Computed values

formula, symmetry, system, method, excess of the least direct gap over the band gap in PBE-1/2 on F 2p and O 2p [eV]
ThPO3F3, No. 9, shells: F 2p O 2p, PBE-1/2 on F 2p and O 2p, 0.00